Computed values

| compound | system | theory | remark | result |
|---|---|---|---|---|
| WOCl4 adsorbed on bare anatase TiO2(101) | coverage 0.86 per nm², intact | r²SCAN+rVV10 | partly dissociated, with a bond stretched by over 18%; at best metastable, as a reacted form is lower in r2SCAN+rVV10 | energy cost of deforming the surface to its adsorbed geometry 1.98 eV; adsorbate contribution to the deformation energy 2.64 eV; ΔE_int of the deformed adsorbate and slab -6.38 eV; change in nonlocal dispersion energy on adsorption -0.57 eV; ΔZPVE upon adsorption 0.02 eV; highest harmonic ν̃ of the adsorbate 1031 1/cm |
| gaseous SnMe3(OH) | - | PBE0-D3(BJ) | - | Sn-C bond distance, center to ligand 2.142 Å; Sn-O bond distance, center to ligand 1.987 Å; IAO charge on the central Sn 1.39 e; Q_Bader of the central Sn 1.81 e |